Task: estimate the r2SCAN+D3(BJ) result for francium scandium fluoride (Fr3ScF6) [I4/m, no. 87].
Answer: mean electronic relative permittivity 2.367, long-wavelength refractive index (mean over directions) 1.538 and birefringence (extraordinary less ordinary index) 0.008

Task: estimate the DFT-PBEsol result for ordered Mg0.375Zn0.625S0.625Se0.375 [P3m1, no. 156].
Answer: volume 21.6 Å³ per atom

Task: estimate the r2SCAN+SOC result for La3In2Si [P-3m1].
Answer: volume 28.9 Å³ per atom

Task: estimate the PET-OMat-S (machine-learned potential) result for palladium zinc gallium phosphide (Pd4ZnGaP) [P4/mmm, no. 123].
Answer: formation energy -0.49 eV per atom